PBEsol ΔSCF on r²SCAN geometries gives Mg on Ge's site in diamond-cubic Ge (Fd-3m) (at the measured lattice, charge -2, atom: Ge with 3 Ge at 2.42 to 2.43 Å and 1 Mg at 2.50 Å, 2.5 Å from the defect) (remark: such values missed their lab check; one k-point can split like atoms by about 0.3 eV) an EB(Ge 2p) − EB(Ge 2p, perfect crystal) of -1.04 eV.